Simulation summary

1. ScAl3N4 (P3m1): HSE06 hybrid DFT heat of formation -1.5 eV atom⁻¹
2. C2LiMgO3TaTi2 (R3m): r2SCAN meta-GGA heat of formation -2.1 eV atom⁻¹
3. Ba2O9Re2 (P212121): DFT (PBEsol) heat of formation -2.2 eV atom⁻¹
4. CK7N2 (P-3m1): r2SCAN meta-GGA heat of formation -0.3 eV atom⁻¹
5. antimony(III) oxyfluoride (P212121): r2SCAN+D4 heat of formation -1.9 eV atom⁻¹
6. CsDyBi2Se5 (Pnma): r2SCAN+rVV10 heat of formation -1.2 eV atom⁻¹
7. YScMg2 (R-3m): r2SCAN meta-GGA heat of formation 0.1 eV atom⁻¹
8. ScTe3 (Cmcm): vdW-DF3-opt2 heat of formation -0.7 eV atom⁻¹